normal spinel Al2MgO4, Br on the O site
functional: DD-RSH-CAM
remark: this charge state isn't settled
distance from the Br atom to its nearest neighbour, O (charge +3): 2.52 Å
displacement of the Br atom from the lattice site (charge +3): 0.79 Å
distance from the Br atom to its nearest neighbour, Al (charge +1): 2.39 Å
displacement of the Br atom from the lattice site (charge +1): 0.53 Å
distance from the Br atom to its nearest neighbour, Al (charge -1): 2.45 Å
displacement of the Br atom from the lattice site (charge -1): 0.40 Å